DFT results

hybrid DFT (HSE06) gives Y(Zr) in Zr2Si (I4/mcm) (6.25% Y doping) an electronic density of states near the Fermi level (within about 0.4 eV) of 0.453 states/eV per atom.